DFT results

W3NbGeSi7 (I4mm) was studied in PET-OMAD-S (machine-learned potential) (remark: without LO-TO splitting), where its highest zone-center phonon frequency equals 396 cm-1.
Al3AsSb2 (P3m1) (+3% biaxial strain in the (11-20) plane, other dimensions held) was studied in DFT (LDA) (remark: without LO-TO splitting), where its highest zone-center phonon frequency equals 336 cm-1.
tetragonal perovskite PbTiO3 ((100) plane strained biaxially by -2.4%) was studied in DFT-PBE (remark: without LO-TO splitting), where its highest zone-center phonon frequency equals 738 cm-1. As measured, unstrained PbTiO3 (tetragonal, P4mm) has a highest zone-centre phonon of 794 cm⁻¹ (single crystal, A1(LO3) mode, Raman).
NbV (Cmmm) (strained +2.25% in shear between [100] and [001]) was studied in MACE-MPA-0 (machine-learned potential) (remark: without LO-TO splitting), where its highest zone-center phonon frequency equals 194 cm-1.
Pb2HfSnO6 (I4mm) (in the unit cell of Pb2HfTiO6) was studied in DFT-PBEsol (remark: without LO-TO splitting), where its highest zone-center phonon frequency equals 875 cm-1.
Within DFT-PBE, a sheet of BSb (remark: without LO-TO splitting) is found to have a highest zone-center phonon frequency of 703 cm-1.
rhombohedral perovskite LaAlO3 ([11-20] axis strained by +2.25%, remaining dimensions unchanged) was studied in MACE-MPA-0 (machine-learned potential) (remark: without LO-TO splitting), where its highest zone-center phonon frequency equals 690 cm-1.
Within PET-MAD-S 1.6 (machine-learned potential), TiCu (P4/nmm) (remark: without LO-TO splitting) is found to have a highest zone-center phonon frequency of 305 cm-1.
Within PET-MAD-S 1.6 (machine-learned potential), SnSi2O6 (C2) (uniaxial strain ε = +1.5% along [100]) (remark: without LO-TO splitting) is found to have a highest zone-center phonon frequency of 1064 cm-1.
HgZn5SeTe5 (P3m1) was studied in PET-MAD-S 1.6 (machine-learned potential) (remark: without LO-TO splitting), where its highest zone-center phonon frequency equals 216 cm-1.
Cd3S2Se (P3m1) ((0001) plane strained biaxially by -2%) was studied in PET-MAD-S 1.6+D3(BJ) (machine-learned potential) (remark: without LO-TO splitting), where its highest zone-center phonon frequency equals 306 cm-1.
Within DFT-PBEsol, LaScO3 (P3m1) (remark: without LO-TO splitting) is found to have a highest zone-center phonon frequency of 576 cm-1.
Within DFT (LDA), Cs4WTeO6 (P3) (remark: without LO-TO splitting) is found to have a highest zone-center phonon frequency of 930 cm-1.
Within DFT-r2SCAN, InGa3AlP5 (R3m) ((0001) plane strained biaxially by +1.5%) (remark: without LO-TO splitting) is found to have a highest zone-center phonon frequency of 453 cm-1.
ScHO2 (Cmc21) was studied in r2SCAN+D3(BJ) (remark: without LO-TO splitting), where its highest zone-center phonon frequency equals 3215 cm-1.
A sheet of CdCl2 (+3% uniaxial strain in its plane, at right angles to a shortest lattice vector) was studied in DFT-PBEsol (remark: without LO-TO splitting), where its highest zone-center phonon frequency equals 230 cm-1.